Formula, Symmetry, System, Method, Calculated energy gap [eV]
tetragonal Au3PdHf2 (110), "P4mm, tetragonal", 4.9 Å thick, HSE06 hybrid DFT, 0.00
orthorhombic PtSi2 (110), "Pnnm, orthorhombic", 12.3 Å thick, DFT-LDA, 0.00
Cu2Ni3Co, -, "thin film exposing the (0001) face, approximately 12 Å thick", HSE06 hybrid DFT, 0.00
CdPt2Ca2, -, "thin film exposing the (010) face, thickness ≈ 9 Å, Au substituted for the outermost Pt", BLYP, 0.00